First-principles data

Ba2MgO3 in Immm by r2SCAN meta-GGA -> electron effective mass 0.52 electron masses
Na₂LiOCl in P4/mmm by r2SCAN meta-GGA -> electron effective mass 0.42 electron masses
aluminum niobate in F4̄3m by DFT (PBEsol) -> electron effective mass 2.30 electron masses
SrCaGaSbO6 in I-4 by DFT (PBEsol) -> electron effective mass 0.33 electron masses